With r²SCAN, we obtain for CeThO4 (P4/mmm) a computed E_gap of 1.94 eV.